* RbPd$_{2}$ [No. 227]: r2SCAN+rVV10 magnetic moment per atom 0.00 μB/atom
* Hf$_{2}$Ge$_{3}$Te [No. 63]: DFT-r2SCAN density 9.34 g cm⁻³, E$_{coh}$ 5.06 eV/atom, density of states at the Fermi level 0.19 per eV per atom